Simulation summary

Q: What does r2SCAN+rVV10 give for an isolated Ru adatom on Pt(111) under 1.5% biaxial tensile strain (remark: this method missed its lab check on metal adatoms; the slab's magnetism may be an artefact)?
A: The adsorption energy from the free atom (negative if bound) is -4.966 eV.

Q: What does RPBE give for a single B atom adsorbed on clean NiAl(110) (remark: not checked against measurements)?
A: The adsorption energy from the free atom (negative if bound) is -4.954 eV.

Task: estimate the r2SCAN+rVV10 result for a Sb adatom on Ta(110) (remark: not checked against measurements).
Answer: adsorption energy from the free atom (negative if bound) -4.797 eV

Task: estimate the r2SCAN+rVV10 result for an isolated W adatom on Cu(111) covered with 0.25 ML of N (remark: this method missed its lab check on metal adatoms; the adatom is metastable, as it's lower once it enters or rearranges the surface; the added element's arrangement is assumed).
Answer: adsorption energy from the free atom (negative if bound) -10.287 eV

Task: estimate the RPBE result for a N adatom on Al(100) (remark: not checked against measurements).
Answer: adsorption energy from the free atom (negative if bound) -5.806 eV

Task: estimate the DFT (PBEsol) result for a Rh adatom on Mo(211) (remark: the same calculation in r2SCAN+rVV10 missed its lab check on metal adatoms).
Answer: adsorption energy from the free atom (negative if bound) -7.036 eV

Q: What does DFT (PBEsol) give for a lone Ir adatom on 3% biaxially compressed Ti(0001) (remark: the same calculation in r2SCAN+rVV10 missed its lab check on metal adatoms; a lower site may have been missed; the program warned about an electronic state; the clean slab's structure differs between functionals)?
A: The adsorption energy from the free atom (negative if bound) is -9.328 eV.

Q: What does rev-vdW-DF2 give for an isolated Pd adatom on clean m-ZrO₂(1̄11) (remark: the same calculation in r2SCAN+rVV10 missed its lab check on metal adatoms)?
A: The adsorption energy from the free atom (negative if bound) is -2.074 eV.

Q: What does RPBE give for a Na adatom on Ru(0001) (remark: the same calculation in r2SCAN+rVV10 missed its lab check on metal adatoms)?
A: The adsorption energy from the free atom (negative if bound) is -2.104 eV.

Q: What does r2SCAN+rVV10 give for a single Os atom adsorbed on clean InAs(110) (remark: this method missed its lab check on metal adatoms; the adatom is metastable, as it's lower once it enters or rearranges the surface)?
A: The adsorption energy from the free atom (negative if bound) is -3.414 eV.

Task: estimate the RPBE result for a single Cl adatom on W(211) (remark: not checked against measurements).
Answer: adsorption energy from the free atom (negative if bound) -4.333 eV

Q: What does DFT (PBEsol) give for a S adatom on Rh(111) (remark: not checked against measurements)?
A: The adsorption energy from the free atom (negative if bound) is -6.028 eV.

Q: What does HSE06+D3(BJ)//r2SCAN+rVV10 give for Ti/1T-ZrS₂ monolayer (single adatom) (remark: the same calculation in r2SCAN+rVV10 missed its lab check on metal adatoms; the program warned about an electronic state; may depend on the cell and k-mesh)?
A: The adsorption energy from the free atom (negative if bound) is -4.454 eV.

Task: estimate the HSE06+D3(BJ)//r2SCAN+rVV10 result for a single F atom adsorbed on clean GaAs(110) (remark: not checked against measurements).
Answer: adsorption energy from the free atom (negative if bound) -3.533 eV

Q: What does rev-vdW-DF2 give for one Co atom adsorbed on θ-TaN(0001) with NH occupying every site of the next N layer (remark: the same calculation in r2SCAN+rVV10 missed its lab check on metal adatoms; an idealized termination)?
A: The adsorption energy from the free atom (negative if bound) is -2.914 eV.

Task: estimate the rev-vdW-DF2 result for a single S adatom on monolayer 1T-SnS2 (remark: not checked against measurements).
Answer: adsorption energy from the free atom (negative if bound) -2.266 eV

Q: What does DFT (PBEsol) give for a Na adatom on Au(111) (remark: the same calculation in r2SCAN+rVV10 missed its lab check on metal adatoms)?
A: The adsorption energy from the free atom (negative if bound) is -2.447 eV.

Task: estimate the HSE06+D3(BJ)//r2SCAN+rVV10 result for a single adatom of Os on a one-layer-thick WSe₂ sheet (remark: the same calculation in r2SCAN+rVV10 missed its lab check on metal adatoms; the adatom is metastable, as it's lower once it enters or rearranges the surface).
Answer: adsorption energy from the free atom (negative if bound) -2.135 eV

Task: estimate the r2SCAN+rVV10 result for a Mg adatom on Ni(100) (remark: this method missed its lab check on metal adatoms).
Answer: adsorption energy from the free atom (negative if bound) -2.679 eV

Task: estimate the DFT (PBEsol) result for an Ir monomer on a pseudomorphic Cu monolayer supported on Ir(111) (remark: the same calculation in r2SCAN+rVV10 missed its lab check on metal adatoms; it's partly embedded in the top layer; the added element's arrangement is assumed).
Answer: adsorption energy from the free atom (negative if bound) -5.888 eV

Q: What does DFT (PBEsol) give for a Ta adatom on Hf(0001) (remark: the same calculation in r2SCAN+rVV10 missed its lab check on metal adatoms)?
A: The adsorption energy from the free atom (negative if bound) is -6.330 eV.

Q: What does HSE06+D3(BJ)//r2SCAN+rVV10 give for a single Ge adatom on bare MgO(100) (remark: not checked against measurements; D3's coefficients switch near this geometry)?
A: The adsorption energy from the free atom (negative if bound) is -1.802 eV.

Task: estimate the rev-vdW-DF2 result for an isolated In adatom on the clean (010) surface of NiSi (space group Pnma, shortest axis b) (remark: the same calculation in r2SCAN+rVV10 missed its lab check on metal adatoms; probably depends on the cell's size; the thin slab distorts; the surface is metastable, as it has a lower form).
Answer: adsorption energy from the free atom (negative if bound) -3.147 eV

Task: estimate the HSE06+D3(BJ)//r2SCAN+rVV10 result for an individual Ag adatom on the (2×1) reconstruction of Ge(100) with all dimer atoms singly H-terminated (remark: the same calculation in r2SCAN+rVV10 missed its lab check on metal adatoms; it lies within the top layers, so is no ordinary adatom).
Answer: adsorption energy from the free atom (negative if bound) -1.033 eV